Simulation summary

When an O atom (bonded to 2 In and 1 Zn; 2.08 Å from the defect) at an O vacancy holding one H (charge -1; as H on metal; the missing O was bonded to 1 In and 2 Zn; nearest metals In at 1.7 Å, Zn at 1.8 Å, Zn at 1.9 Å, Zn at 2.5 Å and Zn at 3.2 Å) in amorphous InGaZnO4 with a low mass density of 5.24 g cm⁻³ is calculated with r2SCAN (remark: such values missed their lab check; a learned potential made the glass; metals trap two of the electrons, and in HSE06 such forms are almost never as stable as charge +1), the C_Q(¹⁷O) is 2.96 MHz and the EFG asymmetry parameter η is 0.71.